substitutional Pt on the N site (Pt_N) in freestanding monolayer h-BN was studied in rev-vdW-DF2 (remark: depends on the cell's size; a lower bound, as the guest's own compounds aren't counted; not checked against measurements), where its formation energy of the neutral defect under B-rich conditions, with μ_Pt referenced to fcc Pt equals 3.80 eV and its formation energy of the neutral defect under N-rich conditions, with μ_Pt referenced to fcc Pt equals 6.35 eV. Within HSE06, an adatom of O on free-standing monolayer 2H-WSe2 (remark: the same atoms are lower as another defect; not checked against measurements) is found to have a ΔH_f(q = 0) vs O2 gas of 0.67 eV. Within r2SCAN+rVV10, Cr on W's site beside an adatom of H in free-standing monolayer 2H-WS2 (remark: a lower bound, as the guest's own compounds aren't counted; not checked against measurements) is found to have a ΔE_f(q = 0) at the W-rich limit, with μ_Cr set by Cr(bcc) and μ_H by H2(g) of 1.71 eV and a ΔE_f(q = 0) at the S-rich limit, with μ_Cr set by Cr(bcc) and μ_H by H2(g) of -0.84 eV. Al substitutional at the Mo site of freestanding single-layer 2H-MoS2 was studied in r2SCAN+rVV10 (remark: not checked against measurements), where its formation energy of the neutral defect referenced to fcc Al and bcc Mo equals 3.18 eV. Within rev-vdW-DF2, an adatom of C on free-standing monolayer InSe (remark: the same atoms are lower as another defect; not checked against measurements) is found to have a formation energy when neutral (from graphite) of 5.17 eV. B substitutional at the Sn site of freestanding single-layer 1T-SnS2 was studied in r2SCAN+rVV10 (remark: a lower bound, as the guest's own compounds aren't counted; not checked against measurements), where its formation energy E_f of the neutral defect in the Sn-rich limit, relative to alpha-B equals 2.52 eV and its formation energy E_f of the neutral defect in the S-rich limit, relative to alpha-B equals 1.14 eV. In substitutional at the Mo site of freestanding single-layer 2H-MoSe2 was studied in r2SCAN+rVV10 (remark: not checked against measurements), where its formation energy when neutral (from solid In and bcc Mo) equals 4.06 eV. Within r2SCAN+rVV10, Sn on Ge's site in free-standing monolayer GeS (puckered) (remark: a lower bound, as the guest's own compounds aren't counted; not checked against measurements) is found to have a formation energy E_f of the neutral defect in the Ge-rich limit, relative to alpha-Sn of -0.39 eV and a formation energy E_f of the neutral defect in the S-rich limit, relative to alpha-Sn of -0.72 eV. Sn_ad on free-standing ML 2H-MoTe2 was studied in HSE06 (remark: not checked against measurements), where its neutral formation energy referenced to α-Sn equals 2.31 eV. bismuth ad-atom on a free-standing GaS sheet one layer thick was studied in HSE06 (remark: not checked against measurements), where its ΔH_f (neutral, Δμ_Bi = 0, bulk Bi reference) equals 2.27 eV.